DFT results

We ran r2SCAN meta-GGA on ordered Na2Mo0.5W0.5O4 [No. 216] (+2.4% uniaxial strain along [110]) (remark: doubtful) and found that its m_e* is 7.98 mₑ. We ran r2SCAN+rVV10 on CdZrO2Br2 [No. 99] (at 1 GPa) and found that its m_e* is 0.40 mₑ. When AcCl3 [No. 176] is calculated with DFT (PBEsol), the m_e* is 0.87 mₑ. We ran DFT (PBEsol) on ZrGeO4 [No. 51] and found that its m_e* is 0.41 mₑ. When K4CdP2 [No. 166] (+1.6% uniaxial strain along [11-20]) is calculated with DFT (PBEsol), the m_e* is 0.26 mₑ. When ordered Na3.5Li0.5B2O5 [No. 1] (-2% biaxial strain in the (001) plane) is calculated with DFT (PBE), the m_e* is 0.54 mₑ. We ran LAK on KAuBr2 [No. 164] and found that its m_e* is 0.33 mₑ. When KMgNiO6I [No. 149] (+3.6% biaxial strain in the (0001) plane, other dimensions held) is calculated with r2SCAN meta-GGA, the m_e* is 0.67 mₑ. We ran rSCAN on CdAl4O7 [No. 15] (+2.4% uniaxial strain along [100]) and found that its m_e* is 0.42 mₑ. When GaAlO3 [No. 4] (+1.5% uniaxial strain along [100]) is calculated with DFT (PBEsol), the m_e* is 0.41 mₑ. We ran DFT (PBEsol) on ordered Ge0.2Si0.8 [No. 160] (+2% biaxial strain in the (10-10) plane) (remark: doubtful: the gap is so narrow that the bands may be inverted) and found that its m_e* is 0.26 mₑ. We ran PBE+D3(BJ) on ordered GaSe0.5S0.5 [No. 186] (+1% uniaxial strain along [1-100]) and found that its m_e* is 0.15 mₑ. When BaAl2TiO6 [No. 123] is calculated with DFT (PBEsol), the m_e* is 0.92 mₑ. We ran r2SCAN meta-GGA on Ge6SeTe5 [No. 8] (+2% biaxial strain in the (001) plane, other dimensions held) and found that its m_e* is 0.25 mₑ. When ordered In1.5Al0.5O3 [No. 146] (+1.6% biaxial strain in the (0001) plane) is calculated with r2SCAN meta-GGA, the m_e* is 0.21 mₑ. We ran revTPSS on Sc3GaO6 [R3] (+1.5% biaxial strain in the (11-20) plane) (remark: doubtful) and found that its m_e* is 1.70 mₑ.